First-principles data

r2SCAN meta-GGA run on amorphous indium gallium zinc oxide with an atomic ratio of In:Ga:Zn = 3:1:1, O atom (bonded to 2 In and 1 Ga at 1.87 to 2.08 Å), defect-free, quenched sample 6 (remark: such values missed their lab check; a learned potential made the glass) finished: quadrupole coupling C_Q of ¹⁷O = 3.70 MHz, field-gradient asymmetry η = 0.73
DD-r2SCAN + one-dimensional multiphonon theory with HSE06 coupling run on HfZrO4 (HZO) [Pc, #7], Mg–H complex (Mg_Hf–H_i), net spin 1 μB at charge 0 and 0 μB at charge -1, in a metastable form at charge 0 (remark: one charge is never the lowest (negative U); the host also self-traps holes; from an extrapolated curve; near or past the s-wave limit, so it only shows fast capture; such values missed their lab check badly, and real capture can be far faster) finished: direct multiphonon capture cross-section at 300 K (hole capture at charge -1) = 6.2e-13 cm²
PBEsol ΔSCF on r2SCAN+rVV10 geometries run on bare monoclinic HfO2(-111), N atom (in C2H6N; bonded to 2 C, and to Hf of the surface) of the adsorbed product of the step Ta(NMe2)5 → Ta(NMe2)4* + NMe2*, coverage 0.76 per nm² (remark: its lab check passed, but had no case like this; the product may have lower forms) finished: core-level N 1s binding energy (from the vacuum level of the adsorbate-free surface, calibrated to one measured line) = 402.38 eV
B3LYP-D4/C-PCM run on transition state in the aqueous cleavage of the Ge-H bond of GeH(SiH3)2-H (a cluster model of SiGe) by F⁻ with NH4⁺, 3 further explicit waters, etchant at 1 mol/L, its parts already together, direct path with no adduct; at this point: Ge-F forms, Ge-N forms, Ge-H breaks and H transfer finished: Ge-H distance (bond to the leaving group) = 1.998 Å, magnitude of the imaginary frequency = 537 cm-1
harmonic transition-state theory on RPBE//rev-vdW-DF2 run on the reaction Si(CH3)(CHCH2)* → SiCH3* + CH2CH* on Al/Cu-terminated η2-CuAl(001) (axes b < c < a) finished: log10 of the forward rate constant in s⁻¹ (200 °C) = 3.3, log10 of the forward rate constant in s⁻¹ (300 °C) = 5.2, log10 of the forward rate constant in s⁻¹ (400 °C) = 6.5, log10 of the backward rate constant in s⁻¹ (300 °C, per site at unit coverages) = 5.6
RPBE on r2SCAN geometries run on ZrB2 (zirconium diboride) [P6/mmm, #191], interstitial Ga (Ga_i) (remark: not checked against measurements; may not be converged with the cell's size; it pushes an atom of B off its site) finished: solution energy (against bulk Ga) = 7.82 eV
G0W0@ωB97X-D3(BJ)//ωB97X-D3(BJ) run on gaseous BH2(NEt2), name: (diethylamino)borane finished: binding energy of occupied level 13 (counted from the highest, with levels of like energy grouped) = 19.9 eV
transition-state theory on r2SCAN+rVV10 run on a single W adatom on Cu(111) with Al in a quarter of its top layer (remark: not checked against measurements; functionals disagree on its spin; the added element's arrangement is assumed) finished: rate per path of hopping in the easiest direction (25 °C) = 2e+08 s⁻¹, rate per path of hopping in the easiest direction (100 °C) = 1.1e+09 s⁻¹, rate per path of hopping in the easiest direction (250 °C) = 8.5e+09 s⁻¹, rate per path of hopping in the easiest direction (400 °C) = 2.6e+10 s⁻¹